Simulation summary

compound, symmetry, case, functional, result
FeRhPd₆, No. 225, (100)-oriented surface, r2SCAN, surface energy 1.88 J/m²
Li₂V₃O₅, No. 84, -, r2SCAN+U, net moment 0.00 μB per atom
Ti₃RuO₈, No. 71, -, r2SCAN, energy of formation -2.75 eV per atom
In₂RuO₆, No. 166, -, r2SCAN, energy of formation -1.16 eV per atom
Rb₂NiSe₃, No. 139, -, r2SCAN, largest atomic moment 0.90 μB; magnetisation 0.00 T; size of the spin polarisation at Fermi level 0.00 %; lead of parallel spins over the best other order -5 meV per magnetic atom
Li2BeCl4, P-42c, -, r2SCAN0, computed band gap 8.49 eV
Ti₂Co₃CuGa₂, No. 224, -, PBEsol, volume 12.2 Å³ per atom
Ga₂SiS₅, No. 166, -, r2SCAN+rVV10, computed band gap 0.67 eV
orthorhombic BeSiN₂, No. 33, -, r2SCAN, bulk modulus 236 GPa
CuCoScF₇, No. 36, -, r2SCAN+U, energy of formation -2.87 eV per atom
Sc4Co3B4, P6/mmm, (10-11) surface, r2SCAN, surface energy 1.80 J/m²
CrHfTe, No. 129, -, r2SCAN+rVV10, volume 21.7 Å³ per atom
Na12Mg2W3O17, P-1, -, r2SCAN+rVV10, shear modulus 62 GPa; Young's modulus 149 GPa
ZnMn₄S₅, No. 119, -, HSE06, computed band gap 3.49 eV
DyMo2Fe10, Immm, -, r2SCAN, energy of formation 0.05 eV per atom
Pb₄Fe₃ScO₄(BO₃)₄, No. 2, -, r2SCAN+U+rVV10, density 6.28 g/cm³; energy above competing phases 5 meV/atom
NiP₂Se₇, No. 2, -, r2SCAN+rVV10, largest atomic moment 0.81 μB; magnetisation 0.00 T; lead of parallel spins over the best other order -1 meV per magnetic atom
SrLa3SbSe4, Pnma, -, r2SCAN, energy of formation -2.06 eV per atom
CrBi₃As, No. 1, -, r2SCAN+rVV10, energy of formation -0.10 eV per atom
GeSe₂S, No. 2, -, HSE06 with spin-orbit coupling, excess of the least direct gap over the band gap by HSE06 with spin-orbit coupling 0.26 eV; narrowing of HSE06's band gap by spin-orbit coupling 0.01 eV
Ni₄GeAs, No. 62, "(001)-oriented surface, non-spin-polarized", r2SCAN, work function 4.86 eV
CuFeO₂, No. 29, -, r2SCAN+U, magnetisation with spins free to turn 0.00 T; net moment per magnetic atom with spins free to turn 0.00 μB
Sc3Si4Bi3, P-62m, -, r2SCAN+rVV10, energy of formation -0.45 eV per atom
AuGaSiF6, P3, -, r2SCAN, volume 15.2 Å³ per atom